1. α-cristobalite SiO2(101) with 4.9 single silanols per nm², band of the Si-O stretch of OH bonded to Si (the lower in wavenumber of 2 such; one mode per cell) at the reacting site after the step O-H* + SiMe2(NMe2)2 → O-SiMe(NMe2)2* + CH4, 1.6 nm² cell: rev-vdW-DF2 (remark: the product may have lower forms) mean length of the bonds involved in the stretch 1.646 angstrom
2. an extra Sn atom in amorphous Ti37Al27C36, relaxed from the largest voids, mean over sites: PBEsol on r²SCAN geometries (remark: the same calculation in r2SCAN missed its lab check; a learned potential made the glass; other atoms move most in some hops; an estimate, as the glass settled further at some sites; some hops don't start from their lowest state; single hops understate the barrier to diffusion) saddle-point energy of the lowest-barrier hop relative to bulk Sn 2.46 eV
3. clean, 2×1-reconstructed (001) face of silicon, gain peak (mostly the Sn-H stretch of SnH bonded to three Si) in the infrared difference spectrum (after less before, reacting groups only, field normal to the surface, 20 cm-1 line width) of the step GeH4(g) → GeH3* + H* (at the two atoms of one dimer (bare Si and bare Sn)), 2.4 nm² surface cell: r²SCAN+rVV10 (remark: the product may have lower forms) harmonic wavenumber 1869 cm⁻¹
4. (110)-oriented molybdenum with 3.6 × 10¹⁴ fluorine atoms/cm² added to its bare surface, recoil ejection of Mo from the surface, out-of-plane outward kick to Mo, recoil energy 8.331 eV, surface bonds 10 Mo-Mo and 1 Mo-F, 1.43 Å below the highest atom, 0.84 nm² cell, T 0 K, one MD run: r²SCAN molecular dynamics magnetization integrated over the atomic spheres of the Mo at 137.81 fs 4.44 μB, magnetization integrated over the atomic spheres of the Mo at 177.04 fs 4.51 μB, magnetization integrated over the atomic spheres of the Mo at 229.35 fs 4.55 μB
5. V_S + F near the interface of amorphous HfO₂ on single-layer WS₂, distance to interface 1 = 1.5 Å, in 1L-WS₂: r²SCAN+rVV10 (remark: one site in one model; the same calculation in HSE06 missed its lab check) trap energy above the valence band of 1L WS₂, +1/0 transition 1.06 eV
6. exchange reaction WH(O)F₃(g) + BH₃(g) → WH₂(O)F₂(g) + BH₂F(g): transition-state theory with Eckart tunneling on r²SCAN-D4//ωB97X-D3(BJ) (remark: not checked against measurements; in ωB97M-V at 300 °C it's limited by collisions, so only an upper bound; overstated, as the saddle lies below the reactants) log₁₀ of the second-order rate constant (cm³ molecule⁻¹ s⁻¹) in the infinite-pressure limit at 100 °C -9.2, log₁₀ of the second-order rate constant (cm³ molecule⁻¹ s⁻¹) in the infinite-pressure limit at 200 °C -9.3, log₁₀ of the second-order rate constant (cm³ molecule⁻¹ s⁻¹) in the infinite-pressure limit at 300 °C -9.6, log₁₀ of the second-order rate constant (cm³ molecule⁻¹ s⁻¹) in the infinite-pressure limit at 400 °C -10.0
7. the gas-phase protolysis CrO2Cl2 + N2H4 → CrO2(NH2NH)Cl + HCl: ωB97M-V//ωB97X-D3(BJ) (remark: this method missed its lab check on transition metals' reaction enthalpies) ΔHr(T = 298 K) -15.6 kJ mol⁻¹, molar Gibbs energy change on reaction at 100 °C and a pressure of 1 bar -7.6 kJ mol⁻¹, molar Gibbs energy change on reaction at 200 °C and a pressure of 1 bar -5.5 kJ mol⁻¹, molar Gibbs energy change on reaction at 300 °C and a pressure of 1 bar -3.5 kJ mol⁻¹, molar Gibbs energy change on reaction at 400 °C and a pressure of 1 bar -1.7 kJ mol⁻¹
8. F on S's site in free-standing monolayer MoSSe (Janus 2H): r²SCAN+rVV10 with spin–orbit coupling (remark: such values missed their lab check) (+/0) defect level above the top of the valence band 0.87 eV, (+/0) defect level below the bottom of the conduction band 0.73 eV, CTL (+1/0) w.r.t. vacuum -4.95 eV, (0/-) defect level above the top of the valence band 1.82 eV, (0/-) defect level below the bottom of the conduction band -0.22 eV, CTL (0/-1) w.r.t. vacuum -4.00 eV
9. orthorhombic SrBi₂Ta₂O₉ (space group #36), Pt dopant on a Sr site: DD-RSH-CAM (remark: a further charge may be stable) most positive stable charge 2 e, lowest thermodynamically stable charge state -2 e
10. bare NiSi(010), in the setting Pnma, whose b is the shortest axis, N atom (bonded to 2 C and Zr, and to Si of the surface; one of 2 alike) of intact adsorbed Zr(NEtMe)4, coverage 0.44 per nm²: RPBE ΔSCF on r²SCAN+rVV10 geometries (remark: its lab check passed, but had no case like this; the thin slab distorts; the surface is metastable, as it has a lower form; partly dissociated, with a bond stretched by over 18%) N 1s core-level binding energy relative to EF (calibrated against one experimental peak) 398.89 eV
11. N-for-Si substitution near the SiO₂/Si(001) interface, d = 1.5 Å into Si from interface 2, site coordinated by 2 O and 2 Si atoms: DFT (r2SCAN) (remark: one site in one model; one charge is only metastable; includes a wider rearrangement of the stack; its rebonding leaves an atom further out short of a bond; the same calculation in HSE06 missed its lab check) ε(+1/0) − E_VBM, Si -0.25 eV
12. the aqueous cleavage of the Si-Si bond of SiH(SiH3)2-SiH3 (a cluster model of silicon) by OH⁻, 3 further explicit waters, etchant at 1 mol/L, associative path: ωB97M-V/C-PCM//B3LYP-D4 (remark: this method missed its lab check) activation free energy at 25 °C (largest rise from the reactants or any earlier minimum) 48.9 kJ mol⁻¹, log10 of the Eyring rate constant per bond (s⁻¹) at 25 °C and 1 M etchant 4.2
13. GaAs, antisite As on the Ga sublattice next to a C dopant on an As site, lowest-energy structure taken separately for each charge: DFT (r2SCAN) minimum eigenvalue of the elastic dipole tensor P(q = -1), electron chemical potential at the VBM (positive for a defect that expands the host) -8.0 eV, elastic dipole P_mid (intermediate eigenvalue, positive for outward expansion of the crystal), charge -1, EF = VBM -8.0 eV, largest eigenvalue of the defect force-dipole tensor at charge -1, with the Fermi level at the valence band edge (positive when the defect expands the lattice) -5.6 eV
14. gas-phase product complex Zr(N(CH₃)₂)3(SiH₃)·SiH₃N(CH₃)₂ from the silylation Zr(N(CH₃)₂)4 + Si₂H₆, singlet spin state: ωB97X-D3(BJ) Zr–N distance (bond broken in the reaction) 2.53 angstrom, Zr-N Mayer bond order (bond broken by the reaction) 0.21, Si···Si separation for the bond broken by the reaction 3.99 angstrom, Mayer bond order of the Si-Si bond cleaved in the reaction 0.00, Zr-Si internuclear distance for the bond formed in going from reactants to products 2.73 angstrom, Mayer bond order of the Zr–Si bond formed in the reaction 0.91
15. the reaction SiHCl3* → SiHCl2* + Cl* on Si-terminated TaSi2(10-12) precovered with 7.9 CH3 per nm², 1.53 nm² cell: optB88-vdW//rev-vdW-DF2 (remark: not checked against measurements; the surface itself rearranges; the layer rearranges into a higher form than its reference, and a lower one may exist; an adsorbed state may be short-lived; the layer has a lower arrangement that the search missed) ΔrE for separately adsorbed species -0.18 eV
16. BH2 adsorbed on Ir(111) precovered with 1.9 acac per nm², 1.61 nm² cell, acac: acetylacetonate: rev-vdW-DF2 (remark: this method missed its lab check on clean surfaces) formation energy relative to BH₃(g) and H₂(g) -2.18 eV
17. the aqueous cleavage of the Si-Si bond of SiH2(OH)-SiH3 (a cluster model of silicon) by OH⁻ with N(CH3)4⁺, 3 further explicit waters, etchant at 1 mol/L, its parts already together, associative path: ωB97M-V/SMD//B3LYP-D4 (remark: this method missed its lab check) ΔG(separated reactants → product complex) at 25 °C -118.2 kJ mol⁻¹
18. h-BN (space group P63/mmc), B on N's site next to O on N's site, at the measured lattice, charge -1, atom: O with 3 B at 1.44 to 1.59 Å, part of the defect: PBEsol ΔSCF on r²SCAN geometries (remark: such values missed their lab check) O 1s core-level binding energy shift relative to substitutional O on the N site in charge state +1 -2.49 eV
19. corundum (Al₂O₃), Cl dopant on an O site next to a Zn dopant on an Al site, lowest-energy structure taken separately for each charge: hybrid DFT (HSE06) (remark: the supercell may bias an open shell's anisotropy; not checked against measurements) minimum eigenvalue of the elastic dipole tensor P(q = +1), electron chemical potential at the VBM (positive for a defect that expands the host) 23.1 eV, elastic dipole P_mid (intermediate eigenvalue, positive for outward expansion of the crystal), charge +1, EF = VBM 25.5 eV, largest eigenvalue of the defect force-dipole tensor at charge +1, with the Fermi level at the valence band edge (positive when the defect expands the lattice) 35.4 eV
20. amorphous gallium-zinc oxide (5:1 Ga:Zn), Ga atom (bonded to 4 O; 3.21 Å from the defect) at interstitial H (charge -1; as a hydroxyl; nearest metals Ga at 2.3 Å, Ga at 2.4 Å, Ga at 2.6 Å, Ga at 2.7 Å and Zn at 3.1 Å): HSE06 on r²SCAN geometries (remark: such values missed their lab check; a learned potential made the glass; metals trap two of the electrons) ⁷¹Ga quadrupolar coupling constant C_Q 24.8 MHz
21. gas-phase dissociative ionization e⁻ + Pt(MeCp)Me2(NH2) → Pt(MeCp)Me(NH2) + CH3⁺ + 2 e⁻: PBE0-D3(BJ)//ωB97X-D3(BJ) (remark: not checked against measurements) Eth (thermochemical, 0 K) 11.82 eV
22. zinc-blende AlAs (space group F-43m), Si on Al's site next to interstitial H, charge 0, C3v symmetry, local vibrational mode: the 2nd highest of 2, a bend or wag of H across its bond to Si, 2-fold degenerate: DFT (r2SCAN) change in harmonic wavenumber upon deuteration at the defect's H site -252.3 cm⁻¹, H/D wavenumber ratio in the harmonic approximation on deuteration of the defect 1.400
23. GaN(0001), with three Cl for every four top Ga atoms, one impact of a neutral 25 eV Xe atom, incident along the normal, on a line that passes 1.42 Å from Cl 1.8 Å above the top and 0.16 Å from Ga 0.1 Å below the top, slab at 0 K, depths below the host's highest atom, negative above it: r²SCAN molecular dynamics (remark: one trajectory, not a mean) potential energy change ΔV at 78.9 fs along the trajectory 8.71 eV, potential energy change ΔV at 87.4 fs along the trajectory 11.08 eV, potential energy change ΔV at 154.3 fs along the trajectory 15.04 eV, potential energy change ΔV at 275 fs along the trajectory 9.75 eV, potential energy change ΔV at 381.7 fs along the trajectory 8.37 eV, potential energy change ΔV at 440.6 fs along the trajectory 6.52 eV
24. adsorbate-free monoclinic ZrO₂(001), etch step *OH + *OH → *O + H2O(g) (H2O forming from OH and a neighbouring OH; once the site has reacted with 2 HF), cell area 1.07 nm²: HSE06-D3(BJ)//r²SCAN+rVV10 (remark: not checked against measurements; the initial surface may have a lower form; the surface is metastable, as it has a lower form) E_act 1.04 eV, E(TS) − E(adsorbed products) 0.05 eV
25. SiH₄* → SiH₃* + H* on Si-terminated HfSi(210) (b < c < a): rev-vdW-DF2 breaking Si-H bond distance at the TS 1.89 angstrom, magnitude of the imaginary frequency at the transition state in the rigid-slab approximation 439 cm⁻¹, net charge on the adsorbate at the saddle point (Bader partitioning) -0.77 e, zero-point energy correction to the forward activation energy -0.08 eV
26. single Ta adatom on 3% biaxially tensile-strained Cu(110): transition-state theory on RPBE with r²SCAN+rVV10's prefactor (remark: not checked against measurements; the adatom is metastable, as it's lower once it enters or rearranges the surface; the prefactor is assumed, and may be tenfold off; only a scale, as the barrier is under 3 kT) adatom-surface atom exchange rate per path at 25 °C 1.1e+11 s⁻¹, adatom-surface atom exchange rate per path at 100 °C 2e+11 s⁻¹, adatom-surface atom exchange rate per path at 250 °C 3.9e+11 s⁻¹, adatom-surface atom exchange rate per path at 400 °C 5.6e+11 s⁻¹
27. a C dangling bond (backed by three Si) near the interface of SiO2 on the polar faces of 4H-SiC, 0.8 Å into the 4H-SiC from interface 2, the C face, (000-1), of 4H-SiC against SiO2, total charge 0, reaction: C• + NH3 → C-NH2 + H: HISS + transition-state theory with a kT/h prefactor (remark: one path at one site in one model; not checked against measurements) log10 of the ZPE-corrected forward rate constant in s⁻¹ at 125 °C -10.3, log10 of the ZPE-corrected forward rate constant in s⁻¹ at 400 °C -0.6, log10 k_−1 (k_−1 in s⁻¹, reverse step, ZPE-corrected) at 125 °C -0.5, log10 k_−1 (k_−1 in s⁻¹, reverse step, ZPE-corrected) at 400 °C 5.2
28. Ga₂O₃ in the amorphous phase, O atom (bonded to 4 Ga; 2.88 Å from the defect) at interstitial H (charge -1; as a hydroxyl; nearest metals Ga at 2.5 Å, Ga at 2.5 Å, Ga at 2.7 Å, Ga at 2.9 Å and Ga at 3.1 Å): DFT (r2SCAN) (remark: not checked against measurements; a learned potential made the glass; metals trap two of the electrons; without the cell's charged background, about 0.2 eV higher per unit of positive charge; with the core hole its sign may differ) ΔEB(O 1s, initial state) with respect to the pristine-film O average 0.14 eV, initial-state oxygen 1s core-electron binding energy minus that of the same atom without the defect 0.73 eV
29. Ge, As at a substitutional site next to Sb at a substitutional site, at the measured lattice, charge 0, atom: Ge with 1 As at 2.43 Å and 3 Ge at 2.45 to 2.46 Å, 2.4 Å from the defect: DFT (r2SCAN) ground-state Bader charge of Ge 0.09 e, change in Ge Bader charge relative to the perfect crystal 0.09 e
30. amorphous gallium-zinc oxide (1:2 Ga:Zn), O atom (of a hydroxyl; neighbours Zn at 1.87 Å (which has 4 O), Zn at 1.93 Å (4 O); H at 0.972 Å; 0.97 Å from the defect) at interstitial H (charge +1; as a hydroxyl; nearest metals Zn at 2.4 Å, Zn at 2.5 Å, Ga at 2.6 Å, Zn at 2.7 Å and Ga at 3.4 Å), spectrum broadened by 1 eV, photon energies calibrated using the experimental ZnO peak: r²SCAN with a full core hole (remark: such values missed their lab check; a learned potential made the glass; includes a lasting rearrangement of the glass) leading-edge position of the O K-edge XAS at σ_abs = 0.25 Mb 533.57 eV, center of gravity of the O K-edge absorption from 528 to 548 eV 539.57 eV, X-ray energy at which the O K-edge absorption has its only peak 537.9 eV
31. [Sn(C₃H₄N₂)₂(H₂O)₂]²⁺ in aqueous solution, distorted seesaw, singlet, ligand bound by 2 ring N, protonated at ring N ×2; ligand, in any protonation state: imidazole: B3LYP-D4/C-PCM with no outer waters shortest bond length from Sn to the ligand's ring N 2.263 Å, longest bond length from Sn to the ligand's ring N 2.271 Å, shortest Sn–Ow bond distance 2.514 angstrom, maximum Sn–O(water) bond length 2.524 angstrom
32. hydroxylated monoclinic HfO2(-111), with 2.3 terminal OH and 2.3 bridging OH per nm², reaction Cr(CO)6 → Cr(CO)5* + CO (neutral ligand's displacement), 1.31 nm² cell: transition-state theory on r²SCAN+rVV10 (remark: not checked against measurements; a more strongly bound state lies off this path; the barrier may be largely the molecule's release from another site) log10(k/s⁻¹) from the adsorbed state at 100 °C -6.9, log10(k/s⁻¹) from the adsorbed state at 200 °C -2.5, log10(k/s⁻¹) from the adsorbed state at 300 °C 0.4, log10(k/s⁻¹) from the adsorbed state at 400 °C 2.4